Simulation summary

Pb2Cu3B4O11 (P2/c) by r2SCAN+U -> per-atom electron population of the occupied B(2p) states 1.0, boron 2p band centre (filled states only, valence band top at zero) -5.56 eV, per-atom electron population of the occupied O(2p) states 5.0, oxygen 2p band centre (filled states only, valence band top at zero) -3.63 eV
orthorhombic Ca₁₂MgCu₅ (#71) by r²SCAN -> shortest Cu–Cu bond length 2.43 Å, nearest-neighbour bond length d(Ca–Cu) 2.99 Å, nearest-neighbour bond length d(Ca–Mg) 3.60 Å